Computed values

LDA run on CdI2-type SiS₂, Cd dopant on a Si site (Cd_Si), site fraction 1/9 (remark: doubtful: it includes the strain energy of another functional's geometry) finished: substitutional energy = 2.86 eV